Computed values

| Compound | Space group | System | Functional | Remark | ω_max(Γ) [cm-1] |
|---|---|---|---|---|---|
| rhombohedral ScGaN2 | R-3m, No. 166 | +1% (0001) biaxial strain | GGA-PBE | without LO-TO splitting | 607 |